- Sr4PbS5 [I4/m], (110) surface plane, 13.3 Å film: DFT-r2SCAN CBM depth below vacuum 1.30 eV
- IrF4 [Fdd2], (100) surface plane, 11.7 Å film: DFT-PBEsol CBM depth below vacuum 7.25 eV
- InAl2P2As [P6_3mc], (10-10) surface plane, 6.9 Å film: DFT-HSE06 CBM depth below vacuum 3.72 eV
- CrAlSe3 [Cmc2_1], nanosheet, 2 layers: rVV10 CBM depth below vacuum 5.07 eV
- Rb2VF2Cl4 [C2/m], (110) surface plane, 11.2 Å film: DFT-r2SCAN CBM depth below vacuum 5.23 eV
- BaSn2O3 [Imma], (001) surface plane, 15.4 Å film: DFT-r2SCAN CBM depth below vacuum 3.22 eV
- HgZn3S3Se [R3m], (11-20) surface plane, 5.9 Å film: DFT-HSE06 CBM depth below vacuum 3.71 eV
- LiTlZnSe2 [C2/m], (010) surface plane, 6.2 Å film: DFT-r2SCAN CBM depth below vacuum 3.14 eV